DFT results

compound, system, theory, remark, result
clean Ge(001)-2×1 at an in-plane strain of −3.0%, "reaction Si2H6(g) → SiH3* + SiH3* (dissociative adsorption; the two halves go to the two atoms of one dimer) at whichever two nearby dimer atoms give the lowest path (bare Ge and bare Ge), 2.41 nm² cell", rev-vdW-DF2//r²SCAN+rVV10, r2SCAN+rVV10 missed its lab check on barriers; a lower path may exist, E_a from the adsorbed state 1.05 eV; transition-state energy relative to the separated reactants 0.60 eV; barrier for the reverse reaction 2.17 eV; max(E_j − E_i) over all states i and later states j of the reaction path 1.05 eV
"α-quartz SiO₂(0001) with a bare, siloxane-reconstructed surface", "etch step (*O)3SiF + H2O(g) → (*O)2SiF(OH) + *OH (H2O breaking the Si-O back bond; once the site has reacted with 1 HF), 1.44 nm² cell", HSE06-D3(BJ)//r²SCAN+rVV10, r2SCAN+rVV10 missed its lab check on barriers, E_a (from the adsorbed state) 1.37 eV; transition-state energy relative to the separated reactants 1.11 eV; reverse activation barrier 0.94 eV; overall forward barrier (maximum energy rise between any two states in reaction order) 1.37 eV
silicon (100) surface in the 2×1 reconstruction with one hydrogen atom at each end of every dimer, "etch step (*Si)2(*SiH)Si• + CH3F(g) → (*Si)2(*SiH)SiF + CH3(g) (the dangling bond taking F from CH3F), 1.18 nm² cell", HSE06-D3(BJ)//r²SCAN+rVV10 with a ωB97M-V cluster correction, r2SCAN+rVV10 missed its lab check on barriers; semilocal DFT tends to lower or remove radicals' barriers, "E_a (from the adsorbed state) 1.02 eV; transition-state energy relative to the separated reactants 0.82 eV; activation energy of the reverse reaction starting from the adsorbed products 1.90 eV; max(E_later − E_earlier) over all pairs of states on the reaction pathway, desorption included 1.02 eV"
(110) surface of MgF₂, "ligand transfer F* + Al(C2H5)3 → C2H5* + AlF(C2H5)2, which hands C2H5 to a top Mg atom (originally bonded to 5 F), 1.58 nm² cell", r²SCAN+rVV10, this method missed its lab check on barriers; a higher saddle may lie on the way; a lower path may exist, "E_a from the adsorbed state 1.33 eV; transition-state energy relative to the separated reactants -0.59 eV; activation energy of the reverse reaction, measured from the adsorbed products 0.57 eV; largest cumulative energy rise from any state to a later one on the reaction and desorption pathway 3.59 eV"
amorphous Si3N4 with 4.3 NH2 and 4.3 NH per nm², "etch step (*N)3Si(NH2) + HF(g) → (*N)3SiF + NH3(g) (HF replacing NH2, with a neighbouring group of the surface as the proton's relay), at the Si that starts bonded to N at 1.73, N at 1.73, N at 1.79 and N at 1.79 Å, whose 1.73 Å bond breaks, 1.16 nm² cell", rev-vdW-DF2//r²SCAN+rVV10, "r2SCAN+rVV10 missed its lab check on barriers; a higher saddle may lie on the way; its edge-sharing tetrahedra may be unusually reactive; one patch of a glass that a learned potential made; one site of one small amorphous model; the surface is metastable, as it has a lower form", E_a (from the adsorbed state) 1.15 eV; transition-state energy relative to the separated reactants 0.17 eV; activation energy of the reverse reaction starting from the adsorbed products 1.46 eV
"Si₀.₅Ge₀.₅(100), each dimer Si-OH/Ge-H, with the orientation alternating between the two sides of the row", "reaction O-H* + Si2Cl6 → O-Si(SiCl3)Cl2* + HCl (first ligand exchange; SiCl3 = trichlorosilyl), 1.22 nm² cell", r²SCAN+rVV10, this method missed its lab check on barriers; one random arrangement of the alloy, "E_a from the adsorbed state 0.61 eV; transition-state energy relative to the separated reactants 0.04 eV; reverse reaction barrier relative to the adsorbed product state 0.92 eV; max(E_j − E_i) over all states i and later states j of the reaction path, including the desorbed state 0.61 eV"
"fluorinated (0001)-oriented alpha-phase Al₂O₃, fluorine areal density 10.2×10¹⁴ cm⁻²", "ligand transfer F* + BCl3 → Cl* + BFCl2, which hands Cl to a top Al atom (originally bonded to 2 O and 2 F; already with 1 Cl in place of as many F), 1.37 nm² cell", r²SCAN+rVV10, this method missed its lab check on barriers; a lower path may exist; the saddle may be that of another motion; the starting surface has a lower form, "E_a from the adsorbed state 2.46 eV; transition-state energy relative to the separated reactants 1.95 eV; activation energy of the reverse reaction, measured from the adsorbed products 1.61 eV; largest cumulative energy rise from any state to a later one on the reaction and desorption pathway 2.46 eV"
otherwise hydrogen-covered InN(0001) surface, "reaction AlCl3(g) + NH2* → NH(AlCl2)* + HCl(g) (exchange with a surface group; the two bonds swap partners) at a surface In atom, H on three top atoms in four, a neighbouring In bears H, 1.30 nm² cell", RPBE//r²SCAN+rVV10, not checked against measurements; a higher saddle may lie on the way; other bonds change too; the saddle covers only a later part of the step; the saddle may be that of another motion; the surface rearranged as it relaxed, "ΔE‡ (from an intermediate) 2.29 eV; transition-state energy relative to the separated reactants 0.40 eV; max(E_j − E_i) over all states i and later states j of the reaction path, including the desorbed state 2.29 eV"